Calculated properties

h-boron nitride, Si_B center, at the measured lattice, charge 0, spin 1/2, about C3v symmetry, nucleus: Si with 3 N at 1.69 Å, part of the defect and with the most spin by HSE06 (remark: the isotropic part lacks core polarization) => weakest principal silicon-29 hyperfine coupling -744 MHz, ²⁹Si hyperfine parameter A_2 (principal values ordered by magnitude) -744 MHz, largest-magnitude principal component of A(²⁹Si) -930 MHz